Relaxed structures from a DFT study of these cases, among others:
- the reaction 1/2 Cl2(g) → Cl(surface) on initially bare Mo(100), after adsorbing 1.3 Cl per nm²
- the reaction Cl(g) → Cl(surface) on initially bare Mo(100), after adsorbing 1.3 Cl per nm²
- the reaction HCl(g) → Cl(surface) + 1/2 H2(g) on initially bare Mo(100), after adsorbing 1.3 Cl per nm²
- the removal of one surface atom as Mo(g) on initially bare Mo(100), after adsorbing 1.3 Cl per nm²
- the removal of one surface atom as Mo(g) on bare Mo(100)
- the reaction 1/2 Cl2(g) → Cl(surface) on initially bare Mo(100), after adsorbing 2.5 Cl per nm²
- the reaction Cl(g) → Cl(surface) on initially bare Mo(100), after adsorbing 2.5 Cl per nm²
- the reaction HCl(g) → Cl(surface) + 1/2 H2(g) on initially bare Mo(100), after adsorbing 2.5 Cl per nm²

They can include metastable forms and reference structures, such as a clean host or a free molecule. Learned potentials proposed many of the starting structures, and made any amorphous part.

The surface at one coverage (ClMo56, net moment 6.7 μB), relaxed in r2SCAN+rVV10 with the first 16 atoms held:
57
Lattice="8.8926 0 0 0 8.8926 0 0 0 29" pbc="T T F"
Mo 2.223 0 2
Mo 6.67 0 2
Mo 0 2.223 2
Mo 4.446 2.223 2
Mo 2.223 4.446 2
Mo 6.67 4.446 2
Mo 0 6.67 2
Mo 4.446 6.67 2
Mo 0 0 3.572
Mo 4.446 0 3.572
Mo 2.223 2.223 3.572
Mo 6.67 2.223 3.572
Mo 0 4.446 3.572
Mo 4.446 4.446 3.572
Mo 2.223 6.67 3.572
Mo 6.67 6.67 3.572
Mo 2.223 0.002 5.119
Mo 6.67 0.001 5.119
Mo 0 2.222 5.119
Mo 4.447 2.222 5.119
Mo 2.224 4.448 5.123
Mo 6.669 4.449 5.119
Mo 0 6.667 5.119
Mo 4.446 6.668 5.123
Mo 4.446 0 6.703
Mo 8.892 0 6.706
Mo 2.223 2.223 6.703
Mo 6.671 2.223 6.706
Mo -0.001 4.447 6.707
Mo 4.447 4.445 6.702
Mo 2.222 6.671 6.702
Mo 6.67 6.669 6.707
Mo 2.225 0.005 8.262
Mo 6.664 0.001 8.266
Mo 0.005 2.222 8.266
Mo 4.445 2.219 8.262
Mo 2.223 4.449 8.277
Mo 6.67 4.448 8.268
Mo -0.001 6.667 8.268
Mo 4.447 6.667 8.277
Mo 6.67 2.224 9.846
Mo 8.892 8.892 9.847
Mo 2.225 2.233 9.86
Mo 4.453 4.426 9.852
Mo 8.89 4.411 9.866
Mo 2.216 6.69 9.852
Mo 6.673 6.705 9.866
Mo 4.444 8.883 9.86
Mo 2.251 0.233 11.295
Mo 4.418 1.991 11.295
Mo 2.257 4.693 11.305
Mo 6.659 4.709 11.295
Mo 0.01 6.407 11.295
Mo 4.413 6.424 11.305
Mo 6.716 0.265 11.369
Mo 8.846 1.958 11.37
Cl 7.778 1.114 13.46

The surface at one coverage (ClMo56, net moment 6.8 μB), relaxed in r2SCAN+rVV10 with the first 16 atoms held:
57
Lattice="8.8926 0 0 0 8.8926 0 0 0 29" pbc="T T F"
Mo 2.223 0 2
Mo 6.67 0 2
Mo 0 2.223 2
Mo 4.446 2.223 2
Mo 2.223 4.446 2
Mo 6.67 4.446 2
Mo 0 6.67 2
Mo 4.446 6.67 2
Mo 0 0 3.572
Mo 4.446 0 3.572
Mo 2.223 2.223 3.572
Mo 6.67 2.223 3.572
Mo 0 4.446 3.572
Mo 4.446 4.446 3.572
Mo 2.223 6.67 3.572
Mo 6.67 6.67 3.572
Mo 0.001 2.225 5.119
Mo 4.445 2.225 5.119
Mo 2.223 4.444 5.123
Mo 6.669 4.447 5.118
Mo 0.002 6.671 5.119
Mo 4.444 6.672 5.119
Mo 2.223 8.889 5.118
Mo 6.67 8.889 5.115
Mo 0.002 0 6.702
Mo 4.444 0 6.702
Mo 2.223 2.223 6.71
Mo 6.67 2.225 6.699
Mo 0.002 4.447 6.708
Mo 4.444 4.447 6.708
Mo 2.223 6.665 6.711
Mo 6.669 6.668 6.707
Mo 0.013 2.229 8.263
Mo 4.434 2.229 8.263
Mo 2.223 4.442 8.283
Mo 6.67 4.46 8.264
Mo 0 6.67 8.271
Mo 4.447 6.669 8.271
Mo 2.223 8.883 8.268
Mo 6.67 8.885 8.252
Mo 6.67 2.221 9.767
Mo 4.451 0.016 9.856
Mo 8.888 0.017 9.855
Mo 2.223 2.191 9.872
Mo 0 4.455 9.869
Mo 4.446 4.455 9.868
Mo 2.224 6.644 9.873
Mo 6.669 6.661 9.874
Mo 4.528 2.452 11.341
Mo 8.808 2.451 11.34
Mo 2.226 4.151 11.324
Mo 6.671 4.189 11.314
Mo 0.001 6.912 11.298
Mo 4.442 6.91 11.298
Mo 2.224 8.672 11.291
Mo 6.672 8.761 11.285
Cl 6.669 2.22 13.059

The surface at one coverage (Cl2Mo56, net moment 6.8 μB), relaxed in r2SCAN+rVV10 with the first 16 atoms held:
58
Lattice="8.8926 0 0 0 8.8926 0 0 0 29" pbc="T T F"
Mo 2.223 0 2
Mo 6.67 0 2
Mo 0 2.223 2
Mo 4.446 2.223 2
Mo 2.223 4.446 2
Mo 6.67 4.446 2
Mo 0 6.67 2
Mo 4.446 6.67 2
Mo 0 0 3.572
Mo 4.446 0 3.572
Mo 2.223 2.223 3.572
Mo 6.67 2.223 3.572
Mo 0 4.446 3.572
Mo 4.446 4.446 3.572
Mo 2.223 6.67 3.572
Mo 6.67 6.67 3.572
Mo 2.223 0.003 5.122
Mo 6.67 0.003 5.122
Mo 0 2.22 5.122
Mo 4.446 2.22 5.122
Mo 2.223 4.447 5.119
Mo 6.669 4.447 5.119
Mo 0 6.668 5.119
Mo 4.446 6.668 5.119
Mo 0 0 6.705
Mo 4.446 0 6.705
Mo 2.223 2.223 6.705
Mo 6.669 2.223 6.705
Mo 0.001 4.447 6.706
Mo 4.447 4.447 6.706
Mo 2.222 6.668 6.706
Mo 6.668 6.668 6.706
Mo 2.223 0.002 8.274
Mo 6.669 0.002 8.274
Mo 0 2.221 8.274
Mo 4.446 2.221 8.274
Mo 2.226 4.448 8.262
Mo 6.672 4.448 8.262
Mo 4.444 6.668 8.261
Mo 8.89 6.668 8.261
Mo 2.225 2.257 9.862
Mo 6.672 2.258 9.862
Mo 0.003 4.449 9.851
Mo 4.449 4.449 9.851
Mo 2.221 6.667 9.85
Mo 6.667 6.667 9.85
Mo 4.444 8.858 9.861
Mo 8.89 8.858 9.861
Mo 2.207 0.26 11.295
Mo 6.654 0.26 11.296
Mo 0.014 1.961 11.296
Mo 4.46 1.962 11.296
Mo 2.146 4.712 11.371
Mo 6.593 4.712 11.371
Mo 0.077 6.407 11.37
Mo 4.524 6.406 11.37
Cl 1.112 5.56 13.468
Cl 5.559 5.561 13.468

The surface at one coverage (Cl4Mo56, net moment 7.3 μB), relaxed in r2SCAN+rVV10 with the first 16 atoms held:
60
Lattice="8.8926 0 0 0 8.8926 0 0 0 29" pbc="T T F"
Mo 2.223 0 2
Mo 6.67 0 2
Mo 0 2.223 2
Mo 4.446 2.223 2
Mo 2.223 4.446 2
Mo 6.67 4.446 2
Mo 0 6.67 2
Mo 4.446 6.67 2
Mo 0 0 3.572
Mo 4.446 0 3.572
Mo 2.223 2.223 3.572
Mo 6.67 2.223 3.572
Mo 0 4.446 3.572
Mo 4.446 4.446 3.572
Mo 2.223 6.67 3.572
Mo 6.67 6.67 3.572
Mo 2.227 0 5.12
Mo 6.672 0 5.12
Mo 4.442 2.223 5.12
Mo 8.889 2.223 5.12
Mo 2.227 4.446 5.12
Mo 6.673 4.447 5.12
Mo 4.443 6.669 5.12
Mo 8.889 6.669 5.12
Mo 4.443 0.001 6.709
Mo 8.889 0.001 6.708
Mo 2.226 2.222 6.707
Mo 6.673 2.222 6.708
Mo 4.443 4.448 6.709
Mo 8.89 4.448 6.708
Mo 2.226 6.668 6.708
Mo 6.672 6.668 6.709
Mo 2.22 -0.001 8.263
Mo 0.003 2.224 8.263
Mo 4.449 2.225 8.263
Mo 2.221 4.445 8.263
Mo 6.667 4.446 8.264
Mo 0.002 6.671 8.264
Mo 4.448 6.67 8.264
Mo 6.666 8.892 8.263
Mo 2.206 2.227 9.855
Mo 6.652 2.227 9.854
Mo 0.015 4.443 9.855
Mo 4.462 4.444 9.855
Mo 2.207 6.672 9.856
Mo 6.653 6.674 9.857
Mo 0.014 8.889 9.854
Mo 4.46 8.889 9.854
Mo 2.517 0.07 11.373
Mo 6.962 0.074 11.373
Mo 4.15 2.154 11.374
Mo 8.598 2.154 11.375
Mo 2.519 4.514 11.373
Mo 6.968 4.515 11.375
Mo 4.147 6.603 11.376
Mo 8.595 6.6 11.376
Cl 3.345 1.105 13.473
Cl 7.786 1.111 13.474
Cl 3.338 5.553 13.475
Cl 7.785 5.554 13.477

The surface at one coverage (Cl6Mo56, net moment 7 μB), relaxed in r2SCAN+rVV10 with the first 16 atoms held:
62
Lattice="8.8926 0 0 0 8.8926 0 0 0 29" pbc="T T F"
Mo 2.223 0 2
Mo 6.67 0 2
Mo 0 2.223 2
Mo 4.446 2.223 2
Mo 2.223 4.446 2
Mo 6.67 4.446 2
Mo 0 6.67 2
Mo 4.446 6.67 2
Mo 0 0 3.572
Mo 4.446 0 3.572
Mo 2.223 2.223 3.572
Mo 6.67 2.223 3.572
Mo 0 4.446 3.572
Mo 4.446 4.446 3.572
Mo 2.223 6.67 3.572
Mo 6.67 6.67 3.572
Mo 2.221 0.003 5.122
Mo 6.671 0.003 5.119
Mo 0.002 2.221 5.122
Mo 4.445 2.22 5.119
Mo 2.221 4.449 5.122
Mo 6.671 4.449 5.119
Mo 0.002 6.667 5.122
Mo 4.445 6.666 5.119
Mo 0.003 0.002 6.717
Mo 4.445 0 6.703
Mo 2.22 2.22 6.717
Mo 6.671 2.223 6.703
Mo 0.003 4.449 6.717
Mo 4.445 4.446 6.703
Mo 2.22 6.667 6.717
Mo 6.671 6.669 6.703
Mo 4.451 2.235 8.254
Mo 8.89 2.226 8.281
Mo 2.226 4.443 8.281
Mo 6.665 4.434 8.253
Mo 4.451 6.681 8.254
Mo 8.89 6.672 8.281
Mo 2.226 8.89 8.281
Mo 6.665 8.881 8.253
Mo 6.655 2.233 9.818
Mo 4.462 4.436 9.818
Mo 6.655 6.679 9.818
Mo 4.462 8.883 9.818
Mo 2.229 2.231 9.864
Mo 8.886 4.438 9.864
Mo 2.229 6.678 9.864
Mo 8.886 8.884 9.864
Mo 6.687 0.13 11.323
Mo 4.429 2.093 11.323
Mo 6.687 4.576 11.323
Mo 4.429 6.54 11.323
Mo 2.208 0.233 11.418
Mo 0.015 1.99 11.418
Mo 2.208 4.679 11.418
Mo 0.015 6.437 11.418
Cl 7.383 3.225 13.197
Cl 3.732 3.444 13.197
Cl 7.383 7.671 13.197
Cl 3.732 7.891 13.197
Cl 1.112 1.112 13.421
Cl 1.112 5.558 13.421

The surface at one coverage (Cl6Mo56, net moment 7 μB), relaxed in r2SCAN+rVV10 with the first 16 atoms held:
62
Lattice="8.8926 0 0 0 8.8926 0 0 0 29" pbc="T T F"
Mo 2.223 0 2
Mo 6.67 0 2
Mo 0 2.223 2
Mo 4.446 2.223 2
Mo 2.223 4.446 2
Mo 6.67 4.446 2
Mo 0 6.67 2
Mo 4.446 6.67 2
Mo 0 0 3.572
Mo 4.446 0 3.572
Mo 2.223 2.223 3.572
Mo 6.67 2.223 3.572
Mo 0 4.446 3.572
Mo 4.446 4.446 3.572
Mo 2.223 6.67 3.572
Mo 6.67 6.67 3.572
Mo 4.448 2.226 5.119
Mo 8.89 2.226 5.122
Mo 2.221 4.444 5.119
Mo 6.672 4.443 5.122
Mo 4.448 6.672 5.119
Mo 8.89 6.673 5.122
Mo 2.222 8.89 5.119
Mo 6.672 8.89 5.122
Mo 4.447 0 6.703
Mo 2.222 2.223 6.703
Mo 6.673 2.226 6.717
Mo 4.448 4.446 6.703
Mo 8.889 4.444 6.717
Mo 2.222 6.67 6.703
Mo 6.673 6.672 6.717
Mo 8.889 8.89 6.717
Mo 2.227 0.012 8.253
Mo 6.666 0.003 8.282
Mo 0.003 2.22 8.281
Mo 4.442 2.211 8.253
Mo 6.667 4.449 8.282
Mo 2.227 4.458 8.253
Mo 0.003 6.667 8.282
Mo 4.442 6.658 8.253
Mo 4.431 0.01 9.818
Mo 2.238 2.213 9.818
Mo 4.431 4.456 9.817
Mo 2.238 6.66 9.818
Mo 0.006 0.009 9.864
Mo 6.663 2.214 9.863
Mo 0.007 4.455 9.864
Mo 6.663 6.661 9.864
Mo 4.464 2.353 11.322
Mo 2.206 4.317 11.322
Mo 4.464 6.797 11.322
Mo 2.204 8.763 11.322
Mo 8.877 2.454 11.418
Mo 6.685 4.214 11.418
Mo 8.878 6.901 11.418
Mo 6.685 8.661 11.418
Cl 5.161 1.001 13.196
Cl 1.509 1.221 13.197
Cl 5.159 5.447 13.197
Cl 1.509 5.667 13.197
Cl 7.782 3.335 13.421
Cl 7.78 7.78 13.42

The surface at one coverage (Cl8Mo56, net moment 7.6 μB), relaxed in r2SCAN+rVV10 with the first 16 atoms held:
64
Lattice="8.8926 0 0 0 8.8926 0 0 0 29" pbc="T T F"
Mo 2.223 0 2
Mo 6.67 0 2
Mo 0 2.223 2
Mo 4.446 2.223 2
Mo 2.223 4.446 2
Mo 6.67 4.446 2
Mo 0 6.67 2
Mo 4.446 6.67 2
Mo 0 0 3.572
Mo 4.446 0 3.572
Mo 2.223 2.223 3.572
Mo 6.67 2.223 3.572
Mo 0 4.446 3.572
Mo 4.446 4.446 3.572
Mo 2.223 6.67 3.572
Mo 6.67 6.67 3.572
Mo 2.223 0 5.121
Mo 6.67 0 5.121
Mo 0 2.223 5.121
Mo 4.446 2.223 5.121
Mo 2.223 4.446 5.121
Mo 6.67 4.446 5.121
Mo 0 6.67 5.121
Mo 4.446 6.67 5.121
Mo 0 0 6.712
Mo 4.446 0 6.712
Mo 2.223 2.223 6.712
Mo 6.669 2.223 6.712
Mo 0 4.446 6.712
Mo 4.446 4.446 6.712
Mo 2.223 6.67 6.712
Mo 6.669 6.67 6.712
Mo 2.223 0 8.266
Mo 6.669 0 8.266
Mo 0 2.223 8.266
Mo 4.446 2.223 8.266
Mo 2.223 4.447 8.266
Mo 6.669 4.447 8.266
Mo 0 6.67 8.266
Mo 4.446 6.67 8.266
Mo 0 0 9.833
Mo 4.446 0 9.833
Mo 2.223 2.224 9.833
Mo 6.669 2.224 9.833
Mo 0 4.447 9.833
Mo 4.446 4.447 9.833
Mo 2.223 6.67 9.833
Mo 6.669 6.67 9.833
Mo 2.224 0.001 11.363
Mo 6.67 0.001 11.363
Mo 0.001 2.224 11.363
Mo 4.447 2.224 11.363
Mo 2.224 4.447 11.363
Mo 6.67 4.447 11.363
Mo 0.001 6.67 11.363
Mo 4.447 6.67 11.363
Cl 3.335 1.112 13.208
Cl 7.782 1.112 13.208
Cl 1.112 3.336 13.208
Cl 5.559 3.335 13.208
Cl 3.335 5.559 13.208
Cl 7.782 5.559 13.208
Cl 1.112 7.782 13.208
Cl 5.558 7.782 13.208

The surface at one coverage (Cl12Mo56, net moment 9.2 μB), relaxed in r2SCAN+rVV10 with the first 16 atoms held:
68
Lattice="8.8926 0 0 0 8.8926 0 0 0 29" pbc="T T F"
Mo 2.223 0 2
Mo 6.67 0 2
Mo 0 2.223 2
Mo 4.446 2.223 2
Mo 2.223 4.446 2
Mo 6.67 4.446 2
Mo 0 6.67 2
Mo 4.446 6.67 2
Mo 0 0 3.572
Mo 4.446 0 3.572
Mo 2.223 2.223 3.572
Mo 6.67 2.223 3.572
Mo 0 4.446 3.572
Mo 4.446 4.446 3.572
Mo 2.223 6.67 3.572
Mo 6.67 6.67 3.572
Mo 2.219 0.003 5.136
Mo 6.667 0 5.118
Mo -0.001 2.226 5.121
Mo 4.443 2.225 5.103
Mo 6.668 4.45 5.13
Mo 2.221 4.451 5.139
Mo 4.443 6.676 5.113
Mo 8.89 6.669 5.117
Mo 2.226 2.223 6.697
Mo 6.671 2.228 6.697
Mo 0.005 4.445 6.709
Mo 4.448 4.451 6.72
Mo 2.229 6.665 6.719
Mo 6.671 6.661 6.71
Mo 0.006 8.88 6.694
Mo 4.446 8.884 6.704
Mo 4.437 2.237 8.224
Mo 6.67 8.88 8.244
Mo 2.22 0.028 8.283
Mo 0.012 2.245 8.274
Mo 2.255 4.434 8.283
Mo 6.637 4.458 8.281
Mo 0.006 6.643 8.255
Mo 4.425 6.67 8.28
Mo 6.685 2.18 9.743
Mo 4.441 0.022 9.818
Mo 2.24 2.203 9.809
Mo 0.007 4.41 9.841
Mo 2.204 6.66 9.846
Mo 6.69 6.68 9.835
Mo 0.004 8.883 9.774
Mo 4.455 4.491 9.874
Mo 4.529 2.196 11.229
Mo 8.728 6.858 11.349
Mo 6.764 4.2 11.36
Mo 4.475 6.987 11.38
Mo 6.842 0.021 11.483
Mo 8.619 2.034 11.462
Mo 2.054 8.878 11.452
Cl 1.491 5.083 11.665
Cl 4.465 4.617 12.449
Cl 6.586 2.248 13.046
Cl 0.025 8.867 13.042
Cl 3.289 1.467 13.158
Cl 2.778 7.3 13.242
Cl 7.692 5.491 13.293
Cl 5.746 7.912 13.362
Cl 0.735 2.973 13.983
Mo 8.634 4.409 15.483
Cl 0.612 6.445 15.84
Cl 6.464 4.179 16.02
Cl 0.606 3.367 17.297

The surface at one coverage (Cl16Mo56, net moment 8.4 μB), relaxed in r2SCAN+rVV10 with the first 16 atoms held:
72
Lattice="8.8926 0 0 0 8.8926 0 0 0 29" pbc="T T F"
Mo 2.223 0 2
Mo 6.67 0 2
Mo 0 2.223 2
Mo 4.446 2.223 2
Mo 2.223 4.446 2
Mo 6.67 4.446 2
Mo 0 6.67 2
Mo 4.446 6.67 2
Mo 0 0 3.572
Mo 4.446 0 3.572
Mo 2.223 2.223 3.572
Mo 6.67 2.223 3.572
Mo 0 4.446 3.572
Mo 4.446 4.446 3.572
Mo 2.223 6.67 3.572
Mo 6.67 6.67 3.572
Mo 2.223 0 5.115
Mo 6.669 0 5.13
Mo 0 2.223 5.114
Mo 4.446 2.223 5.127
Mo 2.223 4.446 5.13
Mo 6.669 4.446 5.115
Mo 0 6.67 5.127
Mo 4.446 6.67 5.114
Mo -0.001 0 6.699
Mo 4.447 0 6.7
Mo 2.224 2.224 6.702
Mo 6.669 2.223 6.702
Mo 0 4.446 6.7
Mo 4.446 4.446 6.699
Mo 2.222 6.669 6.702
Mo 6.671 6.67 6.702
Mo 2.223 0 8.239
Mo 0.002 2.222 8.239
Mo 4.445 2.224 8.244
Mo 6.67 4.446 8.239
Mo 4.448 6.668 8.239
Mo 8.891 6.67 8.245
Mo 6.669 -0.001 8.253
Mo 2.223 4.446 8.253
Mo 0.019 0.01 9.839
Mo 2.244 2.246 9.846
Mo 6.649 2.199 9.842
Mo 8.877 4.438 9.838
Mo 4.466 4.456 9.839
Mo 2.203 6.645 9.842
Mo 6.691 6.692 9.847
Mo 4.43 8.885 9.838
Mo 4.448 2.24 11.231
Mo 2.226 4.435 11.245
Mo 0.002 6.686 11.231
Mo 6.672 8.881 11.245
Cl 1.155 1.143 11.742
Cl 7.746 3.284 11.72
Cl 5.601 5.589 11.742
Cl 3.3 7.73 11.721
Cl 5.302 0.87 13.19
Cl 0.855 5.316 13.19
Cl 3.508 3.555 13.265
Cl 7.954 8.001 13.264
Cl 6.815 3.929 14.926
Cl 2.369 8.375 14.926
Mo 6.692 0.247 15.156
Mo 2.245 4.693 15.156
Cl 0.928 2.382 15.372
Cl 5.374 6.828 15.371
Mo 7.559 2.043 15.979
Mo 3.112 6.49 15.979
Cl 5.299 1.4 16.761
Cl 0.853 5.847 16.761
Cl 3.732 4.346 17.071
Cl 8.178 8.792 17.072
